Crystal & Symmetry & System & Theory & Remark & Result \\
\hline
I1 Mo3 S3 & R-3 & Te_I defect, 1 out of 4 & PBEsol+DMFT & - & largest paramagnetic-state d-shell local moment at long times 0.159 μ_B; largest instantaneous d-shell moment m_inst 1.746 μ_B \\
hafnium zirconium nickel arsenide Hf2Zr2Ni3As8 & P-4m2 & Si_As defect (site 3 of 4), dopant: Si, 12.5% & PBEsol+DMFT & - & largest paramagnetic-state d-shell local moment at long times 0.069 μ_B; largest instantaneous d-shell moment m_inst 0.962 μ_B \\
As1 Rh1 S1 & P2_13 & - & PBEsol+DMFT & - & largest paramagnetic-state d-shell local moment at long times 0.004 μ_B; largest instantaneous d-shell moment m_inst 1.176 μ_B \\
Hf-Ti-Mn-Ir compound Hf2Ti2Mn3Ir & Pmmm & - & PBEsol+DMFT & - & largest paramagnetic-state d-shell local moment at long times 0.484 μ_B; largest instantaneous d-shell moment m_inst 1.942 μ_B; quasiparticle mass renormalisation 1.420 \\
cobalt silicide Co2Si & Pnma & - & PBEsol+DMFT & - & largest paramagnetic-state d-shell local moment at long times 0.270 μ_B; largest instantaneous d-shell moment m_inst 1.406 μ_B \\
lead iron hafnium oxide PbFe2HfO6 & Pmn2_1 & - & PBEsol+DMFT & not the ground state & largest paramagnetic-state d-shell local moment at long times 4.702 μ_B; largest instantaneous d-shell moment m_inst 4.730 μ_B \\
Zr2Nb & P4/nmm & neutral Nb vacancy, 24-atom cell & PBEsol+DMFT & - & largest paramagnetic-state d-shell local moment at long times 0.150 μ_B; largest instantaneous d-shell moment m_inst 1.764 μ_B \\
Nb-Mo-Co compound Nb2MoCo & P4/mmm & - & PBEsol+DMFT & - & largest paramagnetic-state d-shell local moment at long times 0.545 μ_B; largest instantaneous d-shell moment m_inst 1.730 μ_B; quasiparticle mass renormalisation 1.559 \\